According to PET-OMat-S+D3(BJ) (machine-learned potential), cubic perovskite RbCaH₃ has a Hill shear modulus of 20.54 GPa, a Young's modulus (Voigt–Reuss–Hill average) of 48.59 GPa, an elastic tensor component C11 of 56.64 GPa, an elastic tensor component C12 of 9.97 GPa, an elastic tensor component C44 of 18.86 GPa and a Poisson's ratio (Voigt–Reuss–Hill average) of 0.183.

At the r2SCAN+SOC level, NbWSSe₃ (space group Pmn2₁, No. 31) shows a N(E) within ~0.4 eV of E_F of 0.387 states/eV per atom.